{"formula": "low-density amorphous InGaZnO4 (4.75 g/cm³)", "case": "mean spectrum of 8 random O atoms, defect-free, melt-quenched sample 6, broadened by 1 eV, energy scale aligned to the experimental peak of ZnO", "xc": "LAK with a full core hole on r2SCAN geometries", "remark": "such values missed their lab check; a learned potential made the glass", "O K-edge XANES onset energy at σ = 0.25 Mb [eV]": 531.42, "O K-edge XAS centroid (528–548 eV) [eV]": 538.39, "oxygen K-edge absorption peak energy (1st of 2 peaks) [eV]": 533.8, "O K-edge absorption peak energy (2nd of 2 peaks) [eV]": 538.9}
{"formula": "Ga-Zn-O in the amorphous phase (Ga:Zn at. ratio 2:1)", "case": "O atom (neighbours Ga at 1.84 Å (which has 4 O), Ga at 1.86 Å (4 O), Ga at 1.89 Å (5 O)), defect-free, melt-quenched sample 3, broadened by 1 eV, energy scale aligned to the experimental peak of ZnO", "xc": "LAK with a full core hole on r2SCAN geometries", "remark": "such values missed their lab check; a learned potential made the glass", "O K-edge XANES onset energy at σ = 0.25 Mb [eV]": 533.28, "O K-edge XAS centroid (528–548 eV) [eV]": 538.76, "O K-edge NEXAFS peak energy (sole peak) [eV]": 537.4}
{"formula": "Ga-Zn-O in the amorphous phase (Ga:Zn at. ratio 1:1)", "case": "O atom (neighbours Ga at 1.83 Å (which has 4 O), Ga at 1.86 Å (4 O), Zn at 2.03 Å (4 O)), defect-free, melt-quenched sample 6, broadened by 1 eV, energy scale aligned to the experimental peak of ZnO", "xc": "LAK with a full core hole on r2SCAN geometries", "remark": "such values missed their lab check; a learned potential made the glass", "O K-edge XANES onset energy at σ = 0.25 Mb [eV]": 532.25, "O K-edge XAS centroid (528–548 eV) [eV]": 538.82, "oxygen K-edge absorption peak energy (1st of 5 peaks) [eV]": 533.8, "O K-edge absorption peak energy (2nd of 5 peaks) [eV]": 536.0, "O K-edge XANES peak position (peak 3 of 5) [eV]": 539.0, "O K-edge XAS peak position (4th of 5 peaks) [eV]": 541.3}
{"formula": "Ga-Zn-O in the amorphous phase (Ga:Zn at. ratio 5:1)", "case": "O atom (of a hydroxyl; neighbours Zn at 1.98 Å (which has 5 O), Ga at 2.11 Å (5 O), Ga at 2.18 Å (5 O); H at 0.969 Å; 0.97 Å from the defect) at interstitial H (charge +1; as a hydroxyl; nearest metals Ga at 2.4 Å, Zn at 2.4 Å, Ga at 2.6 Å, Ga at 3.1 Å and Ga at 3.2 Å), broadened by 1 eV, energy scale aligned to the experimental peak of ZnO", "xc": "r2SCAN with a full core hole", "remark": "such values missed their lab check; a learned potential made the glass", "O K-edge XANES onset energy at σ = 0.25 Mb [eV]": 533.83, "O K-edge XAS centroid (528–548 eV) [eV]": 539.59, "oxygen K-edge absorption peak energy (1st of 2 peaks) [eV]": 535.6, "O K-edge absorption peak energy (2nd of 2 peaks) [eV]": 542.5}
{"formula": "non-crystalline In–Ga–Zn oxide with [In]:[Ga]:[Zn] = 5:1:6", "case": "O atom (of a hydroxyl; neighbours In at 2.24 Å (which has 6 O), In at 2.25 Å (5 O), Zn at 2.27 Å (5 O); H at 0.970 Å; 0.97 Å from the defect) at interstitial H (charge +1; as a hydroxyl; nearest metals In at 2.6 Å, In at 2.6 Å, Zn at 2.7 Å, Zn at 2.7 Å and In at 3.0 Å), broadened by 1 eV, energy scale aligned to the experimental peak of ZnO", "xc": "LAK with a full core hole on r2SCAN geometries", "remark": "such values missed their lab check; a learned potential made the glass", "O K-edge XANES onset energy at σ = 0.25 Mb [eV]": 533.13, "O K-edge XAS centroid (528–548 eV) [eV]": 538.99, "oxygen K-edge absorption peak energy (1st of 3 peaks) [eV]": 535.1, "O K-edge absorption peak energy (2nd of 3 peaks) [eV]": 538.1, "O K-edge XANES peak position (peak 3 of 3) [eV]": 542.5}
{"formula": "non-crystalline In–Ga–Zn oxide with [In]:[Ga]:[Zn] = 1:3:6", "case": "O atom (neighbours Ga at 1.88 Å (which has 4 O), Zn at 2.00 Å (4 O), Zn at 2.04 Å (4 O), Zn at 2.10 Å (4 O)), defect-free, melt-quenched sample 7, broadened by 1 eV, energy scale aligned to the experimental peak of ZnO", "xc": "LAK with a full core hole on r2SCAN geometries", "remark": "such values missed their lab check; a learned potential made the glass", "O K-edge XANES onset energy at σ = 0.25 Mb [eV]": 532.44, "O K-edge XAS centroid (528–548 eV) [eV]": 538.49, "O K-edge NEXAFS peak energy (sole peak) [eV]": 536.6}
{"formula": "non-crystalline In–Ga–Zn oxide with [In]:[Ga]:[Zn] = 1:4:1", "case": "O atom (neighbours Ga at 1.95 Å (which has 5 O), Ga at 1.99 Å (5 O), Ga at 2.01 Å (5 O), Ga at 2.08 Å (6 O)), defect-free, melt-quenched sample 2, broadened by 1 eV, energy scale aligned to the experimental peak of ZnO", "xc": "r2SCAN with a full core hole", "remark": "such values missed their lab check; a learned potential made the glass", "O K-edge XANES onset energy at σ = 0.25 Mb [eV]": 533.06, "O K-edge XAS centroid (528–548 eV) [eV]": 539.07, "oxygen K-edge absorption peak energy (1st of 2 peaks) [eV]": 534.8, "O K-edge absorption peak energy (2nd of 2 peaks) [eV]": 540.9}